Simulation summary

Q: What does DD-RSH-CAM give for NaCuAgPS4 (I-4)?
A: The theoretical E$_{g}$ is 3.43 eV.

Task: estimate the PBEsol result for tetragonal NbTlNa$_{2}$O$_{4}$ (I$\bar{4}$2m).
Answer: volume per atom 16.3 Å^3/atom

Task: estimate the r²SCAN result for a Sn-on-C substitution (SnC) (site 3 of 3) in moissanite-6H (SiC) (on 1 of 24 sublattice sites).
Answer: unit-cell edge length a 3.111 Å, lattice constant c 15.45 Å and per-atom volume change ΔV/V$_{0}$ 4.500 %

Task: estimate the PBEsol result for a Cd-on-Ta substitution (CdTa) in cubic TaC (on 1 of 27 sublattice sites).
Answer: substitution energy 5.36 eV

Q: What does r2SCAN+rVV10 give for a Co-on-Pt substitution (CoPt) (site 2 of 3) in monoclinic Pt$_{3}$Ti$_{4}$ZrSi$_{8}$ (Pm) (on 1 of 6 sublattice sites)?
A: The substitution energy is 0.63 eV.

Q: What does HSE12s give for the monoclinic Ga$_{2}$SSe$_{2}$ (010) surface (Cm) (11.3 Å thick film)?
A: The electron affinity χ is 3.90 eV.

Task: estimate the HSE06 result for orthorhombic Nb$_{2}$MgS$_{4}$ (Pnnm).
Answer: theoretical E$_{g}$ 0.94 eV

Q: What does HSE06 give for a (100) surface slab of Hf$_{3}$Si (approx. thickness 11 Å, Zr instead of the outermost Hf)?
A: The theoretical E$_{g}$ is 0.00 eV.

Task: estimate the PBEsol result for the tetragonal Cu$_{2}$RhFe (100) surface (I$\bar{4}$m2) (5.5 Å thick film).
Answer: E$_{vac}$ − E$_{F}$ 4.77 eV

Q: What does HSE06 give for a Si-on-Ge substitution (SiGe) (3-fold site) in monoclinic Hf$_{3}$Co$_{2}$Ge$_{4}$ (C2/m) (on 1 of 16 sublattice sites) (remark: doubtful: the cells may be in different spin or electronic states, so their differences needn't come from the stated change)?
A: The substitution energy is -3.59 eV.

Task: estimate the r2SCAN+SOC result for a neutral Sn vacancy (VSn) in orthorhombic SnGe$_{5}$ (Pmm2) (24-atom supercell, Sn-rich conditions) (remark: doubtful: it includes the strain energy of another functional's geometry).
Answer: formation energy 2.66 eV

Task: estimate the PBEsol+DMFT result for MnAu3Al2 (C2/m) (remark: not the ground state).
Answer: largest long-lived d-shell local moment in the paramagnetic state 3.676 μ_B and largest instantaneous d-shell moment m$_{inst}$ 3.784 μ_B

Task: estimate the r²SCAN result for tetragonal Ag$_{2}$Zr$_{2}$Si$_{3}$Ge (P$\bar{4}$m2).
Answer: volume per atom 17.3 Å^3/atom

Task: estimate the r²SCAN result for a (001) film of CsLiPbSe2 (about 10 Å thick (on the ordered crystal's own axes)).
Answer: E$_{vac}$ − E$_{VBM}$ 3.95 eV

Q: What does PBEsol give for the tetragonal Zn$_{5}$NbHf$_{4}$ (101) surface (P4/mmm) (9.8 Å thick film)?
A: The surface energy per unit area is 2.08 J/m2.

Q: What does HISS give for the (100) surface of Si7C (I-42m) (10.3 Å film)?
A: The theoretical minimum direct energy gap is 0.733 eV.